Calculated properties

r2SCAN+SOC run on Ag2 Al1 In1 Pd2 Zr2 in P-4m2 finished: formation energy = -0.50 eV per atom
MACE-MPA-0 (machine-learned potential) run on Al2 As3 B3 Sb2 in Imm2 (remark: doubtful: it relaxed to a cell whose proportions differ from the given one's by over 8%) finished: formation energy = 0.10 eV per atom
PET-MAD-S 1.6+D3(BJ) (machine-learned potential) run on LaH2I in P-3m1 finished: formation energy = -1.21 eV per atom
DFT (LDA) run on Hg1 Mg1 S4 Zn2 in P3m1 finished: formation energy = -0.86 eV per atom
hybrid DFT (HSE06) run on Cu2HgSiSe2S2 in Fmm2 finished: formation energy = -0.47 eV per atom
DFT (PBEsol) run on Pt4 Sb1 in I4/m finished: formation energy = -0.08 eV per atom
DFT (LDA) run on Ga2 Ir1 Pd1 Sr1 in I-4m2 finished: formation energy = -0.66 eV per atom
r2SCAN+D3(BJ) run on Cs1 P1 Sn1 in R3m (remark: doubtful: it includes the strain energy of another functional's geometry) finished: formation energy = -0.44 eV per atom
DFT (r2SCAN) run on Co2 Nb1 Ta3 in Fmm2 finished: formation energy = -0.17 eV per atom
hybrid DFT (HSE06) run on PbMg3Se2Te2 in Amm2 (remark: doubtful: it includes the strain energy of another functional's geometry) finished: formation energy = -0.98 eV per atom
RPA@r2SCAN run on Al1 Ti2 W1 in P4/mmm finished: formation energy = -0.24 eV per atom
optB88-vdW run on Pb3 Si5 in R3m (remark: doubtful: it includes the strain energy of another functional's geometry) finished: formation energy = 0.44 eV per atom